r²SCAN predicts that Sn₃ZnSr₂ in P6₃/mmc has a solar absorptance αs (opaque) of 50 %, a T_lum (film thickness 10 nm) of 17 %, a hyperbolic bandwidth of 0.00 eV and an average interband contribution to Im(ε) in the 800–2500 nm range of 8.0.
HSE predicts that C₄H₁₈N₂O₉P₂Zn in P1̄ has a theoretical lowest direct bandgap of 6.83 eV and a theoretical band-gap energy (incl. SOC) of 6.83 eV.